ScIn₃/SiGe(110) by r²SCAN with HSE06 band edges (remark: this method failed its lab check) → electron barrier 0.54 eV, hole barrier 0.49 eV
TiSi on AlAs(110) by r²SCAN → interface energy 1.45 J/m²
film of BeSe(100) on CaCO₃(10-14) by r²SCAN+rVV10 → work of separation 1.03 J/m², shortest distance across 1.57 Å, interface dipole 1.56 eV
Pd₃B/GaSb(100) by r²SCAN with HSE06 band edges (remark: this method failed its lab check) → electron barrier 0.57 eV, hole barrier -0.03 eV